Computed values

NiIn2 (P4/mmm, no. 123) by LDA (VWN) => density of states within about 0.2 eV of the Fermi level 0.530 states/eV per atom, mean Fermi velocity 7.218 10⁵ m/s
TaGaP (P4/nmm, no. 129), lattice fixed to that of TaSiP by DFT (r2SCAN) (remark: without LO-TO splitting) => highest zone-center phonon frequency 359 cm⁻¹
Hf4ZrS9Te (P3m1, no. 156) by r2SCAN+D3(BJ) => lattice constant a 3.665 Å, lattice constant c 29.89 Å, density 5.831 g/cm³, mean distance to the nearest neighbour 2.567 Å
W6IrNi (Pm-3), on the lattice of Nb6IrNi by DFT-PBEsol => density of states within about 0.2 eV of the Fermi level 1.284 states/eV per atom
half-Heusler TiPtGe (F-43m) by DFT-PBEsol (remark: doubtful) => static dielectric constant 24.0
V2S5 (P21/m, no. 11) by rVV10 => formation energy -0.70 eV per atom
Ta4Cr3RuN4 (I4mm, no. 107) by DFT (r2SCAN) (remark: doubtful) => density of states within about 0.4 eV of the Fermi level 0.447 states/eV per atom
NaKPdC2 (P3m1) by hybrid DFT (HSE06) => lowest optical phonon at the zone centre (negative if imaginary) 63.24 cm⁻¹
NbIn (P21/m, no. 11) by PBEsol+DMFT => largest lasting moment of a d shell in the paramagnet 0.066 μB, largest instantaneous moment of a d shell 1.732 μB, mass enhancement of the quasiparticles 1.113
Cd3Zn2S4Te (R3m, no. 160) by HISS => mean electron effective mass 0.19 electron masses
zinc-blende ZnS (F-43m, no. 216) by hybrid DFT (HSE06) => calculated band gap 3.30 eV [experiment: band gap 3.66 eV (zincblende, 300 K)]
KHS (P21/m, no. 11) by DFT-PBEsol => lowest optical phonon at the zone centre (negative if imaginary) 47.62 cm⁻¹, mean electronic relative permittivity 2.976, long-wavelength refractive index (mean over directions) 1.725